Simulation summary

ordered Ta₀.₇₅Nb₀.₂₅Se₂, atomically thin sheet | DFT (PBE) (remark: doubtful: it includes the strain energy of another functional's geometry) | formation energy -0.78 eV/atom
orthorhombic Hf₃SiO₈ [Cmmm, orthorhombic], ordered, space group Pmmm | r2SCAN meta-GGA | formation energy -3.54 eV/atom
TiMoS2Se2 [P3m1] | vdW-DF-cx (remark: doubtful: it includes the strain energy of another functional's geometry) | formation energy -1.02 eV/atom
orthorhombic ordered Sn₀.₁₂₅Ge₀.₈₇₅ [Pmm2, orthorhombic] | DFT (PBEsol) | formation energy 0.02 eV/atom